Simulation summary

Task: estimate the DFT (LDA) result for LaN2 (space group Fm-3m).
Answer: calculated E_g 0.0 eV

Q: What does PET-OMat-S (machine-learned potential) give for RbRuS2 (space group C2/c) (at 1.5 GPa)?
A: The mean atomic volume is 26 A^3/atom.

Task: estimate the EAM (force field) result for Zr4AuCu (space group I422).
Answer: mean atomic volume 21 A^3/atom

Q: What does MN15-L give for Sc2InN (space group R-3m) (+2% uniaxial strain along [0001])?
A: The mean density of states in a window of roughly ±0.2 eV centred on E_F is 0.479 states/eV per atom and the ⟨v_F⟩ is 4.927 10⁵ m/s.

Q: What does DFT (LDA) give for MoCo2PtSi5 (space group Cm) (on the lattice of MoCo2NiSi5)?
A: The calculated E_g is 0.0 eV.

Task: estimate the MS-PBEl result for PtSbSe (space group Pmn2_1).
Answer: mean density of states in a window of roughly ±0.2 eV centred on E_F 0.492 states/eV per atom and relative energy vs. the P213 polymorph 14.34 meV/atom

Task: estimate the hybrid DFT (HSE06) result for Sc2TaCo (space group Imm2) (+1% biaxial strain in the (010) plane).
Answer: calculated E_g 0.0 eV

Q: What does DFT (PBEsol) give for Pb5CdSn2Te8 (space group Cm) (remark: doubtful)?
A: The m_e* is 0.13 m₀.

Task: estimate the DFT (r2SCAN) result for Pt3CuGe6 (space group R-3m).
Answer: mean atomic volume 18 A^3/atom

Task: estimate the DFT (r2SCAN) result for LaRuVSi2 (space group I-4m2).
Answer: formation energy -0.7 eV atom⁻¹

Task: estimate the DFT (r2SCAN) result for Mg2HfIn (space group P4/mmm).
Answer: calculated E_g 0.0 eV

Q: What does HSE06+D3(BJ) give for C10H8Cl2CuI2N2 (space group P-1) (+1.5% uniaxial strain along [100]) (remark: doubtful)?
A: The reciprocal of the direction-averaged inverse hole effective mass is 1.577 m₀.

Q: What does MACE-MPA-0 (machine-learned potential) give for CoPd4Sn5 (space group P4/mmm)?
A: The formation energy is -0.3 eV atom⁻¹.

Q: What does r2SCAN+rVV10 give for CaInI3 (space group P21/m)?
A: The calculated minimum vertical band gap is 3.162 eV.

Q: What does HSE06+D3(BJ) give for NbW3S4Se4 (space group Imm2) (+3% uniaxial strain along [001])?
A: The mean density of states in a window of roughly ±0.4 eV centred on E_F is 0.238 states/eV per atom.

Task: estimate the SevenNet-l3i5 (machine-learned potential) result for ScMnGe (space group Pnma) (remark: not the ground state).
Answer: B_0 77 GPa

Task: estimate the DFT (PBEsol) result for WAu4 (space group I4/m).
Answer: formation energy 0.4 eV atom⁻¹

Q: What does DFT (PBEsol) give for Al5InP2As4 (space group P3m1) (-1% uniaxial strain along [1-100])?
A: The m_e* is 0.33 m₀.

Task: estimate the DFT (r2SCAN) result for Sr2HfTiSe6 (space group P4mm) (at 0.5 GPa).
Answer: mean density of states in a window of roughly ±0.2 eV centred on E_F 0.141 states/eV per atom

Task: estimate the PET-OMat-S (machine-learned potential) result for Mn2Fe3Co2Ni3 (space group P4/mmm).
Answer: mean atomic volume 11 A^3/atom

Task: estimate the r2SCAN+rVV10+SOC result for SrCd6Zn4 (space group P-6m2).
Answer: mean density of states in a window of roughly ±0.4 eV centred on E_F 0.270 states/eV per atom

Task: estimate the DD-RSH-CAM result for CO2 (space group C222_1).
Answer: calculated E_g 11.9 eV

Q: What does HSE06+D3(BJ) give for SiSeS (space group P-4m2) (on the lattice of GeSeS)?
A: The calculated minimum vertical band gap is 1.610 eV.

Q: What does DFT (PBEsol) give for Li2HgGeS2Se2 (space group Fmm2) (+2% biaxial strain in the (001) plane) (remark: doubtful)?
A: The reciprocal of the direction-averaged inverse hole effective mass is 0.487 m₀.